Simulation summary

ordered Sc0.5Ga0.5N (space group R-3m, #166), -0.5% biaxial strain in the (10-10) plane by GW (G₀W₀@PBE) → calculated Eg (direct) 3.748 eV
GeSiZr (space group P2, #3), at 8 GPa by DFT-r2SCAN → atomic volume 16.4 Å3/atom
NbO6PbSr2 (space group P4/mmm, #123) by DFT (LDA) (remark: doubtful: it includes the strain energy of another functional's geometry) → ΔHf -2.60 eV atom⁻¹
Ni2RuSi8Ti (space group Cmmm, #65) by PET-OMAD-S (machine-learned potential) → atomic volume 14.1 Å3/atom
O3Sb2, isolated sheet by DFT-HSE06 → E_vac − E_VBM 6.40 eV
FeNi2O3 (space group P-3m1, #164), +1.6% biaxial strain in the (10-10) plane by SevenNet-l3i5 (machine-learned potential) (remark: not the ground state) → strain energy 4.562 meV/atom, direction-averaged in-plane stress σip (positive for tension) 4.562 GPa
Cs5RbF6 (space group P-3m1) by SevenNet-0 (machine-learned potential) → G_Hill 10.50 GPa, polycrystalline Young's modulus (Hill) 26.47 GPa, single-crystal elastic constant C11 31.95 GPa, single-crystal elastic constant C12 11.17 GPa, single-crystal elastic constant C13 12.36 GPa, single-crystal elastic constant C33 29.84 GPa
WC-type MoN by DFT-r2SCAN (remark: doubtful: it includes the strain energy of another functional's geometry) → total energy with respect to the P63/mmc structure 92.09 meV/atom
SnS2, sheet by TPSS → calculated Eg (direct) 1.959 eV
S2Se6Sn3Ti (space group P-3m1, #164) by PET-OMAD-S+D3(BJ) (machine-learned potential) → frequency of the lowest Γ-point optical mode (negative values denote imaginary frequencies) 23.79 1/cm
Ga2MnS4 (space group I-4, #82), spins ferromagnetic by DFT-HSE06 → maximum atom-resolved spin moment 4.401 μB
HfO2 (space group Pca2_1, #29), +2.4% uniaxial strain along [100] by HSE06@PBE → calculated Eg (direct) 6.472 eV; vs measured: unstrained HfO2 (phase not stated): smallest direct gap 5.9 eV
Cl6Cs2CuSc (space group P-3m1, #164), -0.5% biaxial strain in the (11-20) plane by DFT-PBEsol → a-axis length 7.197 Å, unit cell dimension c 5.916 Å, mass density 3.657 g/cm3, average nearest-neighbor distance ⟨dNN⟩ 2.703 Å, min. Sc–1NN distance 2.475 Å, longest Sc bond length in the first coordination shell 2.477 Å
Ti4Al2CN (space group P-3m1), at 5 GPa by AM05 → N(EF) 0.478 states/eV per atom
AuO2 (space group Cmcm, #63) by DFT-PBE (remark: doubtful: it includes the strain energy of another functional's geometry) → ΔHf 0.23 eV atom⁻¹
Ta2Si4C5 (space group R-3m), at 3 GPa by rVV10 → DOS near EF (about ±0.4 eV) 0.181 states/eV per atom
AsSc (space group P6_3/mmc, #194), started as wurtzite by DFT-r2SCAN → DOS near EF (about ±0.2 eV) 0.048 states/eV per atom, energy difference ΔE vs. the rock salt (B1) structure 215.0 meV/atom
K2O6SbTa (space group P4/mmm, #123), at 10 GPa by DFT-PBE (remark: doubtful) → calculated Eg (direct) 1.900 eV
rhombohedral AgBiSe2 by HSE03 → calculated Eg (direct) 1.130 eV
FH3O, isolated sheet by DFT-PBE → E_vac − E_VBM 8.83 eV
ordered Sn0.5Ge0.5 (space group P6_3mc, #186) by GFN1-xTB (tight binding) → G_Hill 23.21 GPa, polycrystalline Young's modulus (Hill) 62.21 GPa, single-crystal elastic constant C11 97.83 GPa, single-crystal elastic constant C12 51.17 GPa, single-crystal elastic constant C13 43.65 GPa, single-crystal elastic constant C33 112.8 GPa
W4S3Se5 (space group Cm) by PBE+D3(BJ) → atomic volume 18.9 Å3/atom
moissanite-6H (CSi), +1.2% biaxial strain in the (11-20) plane by DFT-PBEsol → (11-20) out-of-plane strain -0.383 %
InLi3N2 (space group I4_1/amd, #141) by DFT-PBE → atomic volume 12.4 Å3/atom